DFT results

We ran r²SCAN+rVV10 on W2Ti3O11Cl2 (P-1) and found that its B0 is 55 GPa.

We ran r2SCAN on YScPd2 (Fm-3m) and found that its B0 is 106 GPa.

We ran r2SCAN on RuTa3 (Pm-3n) and found that its B0 is 244 GPa.

We ran r²SCAN+U on cobalt dioxide (CoO2) (Pnnm) and found that its B0 is 247 GPa.

When Bi5TiTm3 (P63/mcm) is calculated with r²SCAN+rVV10, the B0 is 70 GPa.

When Re2NiIr3 (P-62m) is calculated with r2SCAN, the B0 is 371 GPa.

We ran r2SCAN on LaAu2 (P-62m) and found that its B0 is 88 GPa.

When LiY2Tl (Fm-3m) is calculated with r2SCAN, the B0 is 52 GPa.